First-principles data

Y2MgAu3Ga4 in P-4m2 | r2SCAN | DOS(EF) (with SOC) 0.41 per eV per atom